DFT results

compound	case	functional	theoretical bandgap [eV]
zincblende GaBi	(110) face, 6.8 Å film	WC	0.00